| compound | case | functional | remark | C_Q(⁷¹Ga) [MHz] | asymmetry ηQ of the quadrupole coupling tensor |
|---|---|---|---|---|---|
| glassy InGaZnO4 | Ga atom (bonded to 4 O; 3.18 Å from the defect) at interstitial H (charge -1; as H on metal; nearest metals Ga at 1.7 Å, Zn at 1.8 Å, Ga at 2.9 Å, Zn at 2.9 Å and Ga at 3.2 Å) | DFT-r2SCAN | such values missed their lab check; a learned potential made the glass; usually not the lowest form at this charge | -10.2 | 0.44 |